Calculated properties

compound  symmetry  case  functional  remark  result  measured
ordered Cs0.5K0.5HS  Pm  biaxially strained by +2% in the (100) plane  r²SCAN  -  lowest optical phonon frequency at Γ (imaginary shown as negative) 40.35 cm^-1; ⟨ε∞⟩ 2.672; static refractive index n(0) averaged over directions 1.635  -
Sc4BSe3  Cmmm  -  HSE06  -  D(E) averaged from about 0.2 eV below to about 0.2 eV above EF 0.238 states/eV per atom  -
ScIn2N3  P-3m1  -  GGA-PBEsol  -  Debye temperature ΘD from the average sound velocity 561.3 K  -
NbZr2C  Cmcm  biaxially strained by +3% in the (010) plane  LDA  -  D(E) averaged from about 0.2 eV below to about 0.2 eV above EF 0.992 states/eV per atom  -
NaLiCdTiO4  I-4  biaxially strained by +3% in the (001) plane  r²SCAN  without LO-TO splitting  top zone-centre optical mode 730 cm^-1  -
Zr2BTe  R-3m  -  GGA-PBEsol  -  bulk elastic modulus 124 GPa  -
Ag2ZnSnS4  I-42m  biaxially strained by +0.5% in the (110) plane  PET-OMAD-S (machine-learned potential)  -  lowest optical phonon frequency at Γ (imaginary shown as negative) 49.85 cm^-1  -
LiFeF4  Cmmm  uniaxial strain ε = +1.6% along [100]  HSE06  -  largest normal-mode wavenumber at the simulation cell's Brillouin-zone center 538.4 cm^-1; maximum site-projected spin moment 4.231 μB; E_strain 1.389 meV atom⁻¹; applied uniaxial stress (σ > 0 for tension) 2.459 GPa  -
ZrAuCuAl  F-43m  fixed ZrNiCuAl cell  SOGGA11  -  D(E) averaged from about 0.2 eV below to about 0.2 eV above EF 0.339 states/eV per atom  -
In4N2AsSb  Pmm2  -  HSE06  -  lowest optical phonon frequency at Γ (imaginary shown as negative) 48.90 cm^-1  -
CoPd3  I4/mmm  -  optB86b-vdW  -  net magnetization 0.73 μ_B/atom  CoPd3 (phase not stated): saturation moment per atom = 0.85 μB (extrapolated to 0 K and infinite field, magnetic induction)
HgNi  Pm-3m  biaxially strained by -0.75% in the (001) plane  PET-MAD-S 1.6 (machine-learned potential)  -  E_strain 0.123 meV atom⁻¹; average in-plane stress (tensile positive) -0.142 GPa  -